First-principles data

HSE06+D3(BJ) gives a 2D sheet of In3Se4 (R-3m, no. 166) (thickness of 2 layers) a DOS within ~0.2 eV of EF of 0.141 states/eV per atom. r²SCAN predicts that TiCaSb2 (R3m, no. 160) has a DOS within ~0.2 eV of EF of 0.387 states/eV per atom and an average vF of 3.929 10⁵ m/s. PBEsol gives AlAg5 (Cmmm, no. 65) a DOS within ~0.2 eV of EF of 0.297 states/eV per atom. r2SCAN+D3(BJ)-ATM predicts that Sn6MgBa2(11-20) (P-3m1, no. 164) (6.9 Å thick) has a DOS within ~0.2 eV of EF of 0.519 states/eV per atom. r²SCAN predicts that a (110) slab of InPtMg (about 11 Å thick, with cadmium in place of the outermost indium) has a DOS within ~0.2 eV of EF of 0.426 states/eV per atom. r²SCAN predicts that copper bismuth oxide(100) (I4/mmm, no. 139) (9.8 Å thick) has a DOS within ~0.2 eV of EF of 0.157 states/eV per atom. PBEsol gives ordered Ba0.75Ca0.25(110) (P4/mmm, no. 123) (16.9 Å thick) a DOS within ~0.2 eV of EF of 1.520 states/eV per atom. r²SCAN gives a (100) slab of In5Ag12Au2 (film thickness ~13 Å, plane indexed on the ordered lattice, Pd replacing the outermost In atoms) a DOS within ~0.2 eV of EF of 0.278 states/eV per atom. vdW-DF-cx predicts that NiIr4(100) (I4/m, no. 87) (6.0 Å thick) has a DOS within ~0.2 eV of EF of 1.565 states/eV per atom. LDA gives Rh6Ca2B (Fm-3m, no. 225) a DOS within ~0.2 eV of EF of 0.728 states/eV per atom. r²SCAN predicts that MnNiSn (P63/mmc) has a DOS within ~0.2 eV of EF of 0.561 states/eV per atom, a spin polarization near the Fermi level of -52.11 % and a maximum local spin moment of 3.924 Bohr magnetons. r²SCAN gives Mo5V4(110) (I4/mmm, no. 139) (12.9 Å thick) a DOS within ~0.2 eV of EF of 0.742 states/eV per atom. r²SCAN gives CrMo2W(110) (P4/mmm, no. 123) (4.3 Å thick) a DOS within ~0.2 eV of EF of 1.017 states/eV per atom. PBEsol gives HgSnS2(010) (P-1, no. 2) (10.4 Å thick) a DOS within ~0.2 eV of EF of 0.382 states/eV per atom. LDA predicts that the (100) surface of Y8Ag2Ga (C2/m) (8.4 Å film) has a DOS within ~0.2 eV of EF of 1.286 states/eV per atom. HSE06 gives NbW2 (Cmmm) a DOS within ~0.2 eV of EF of 0.365 states/eV per atom.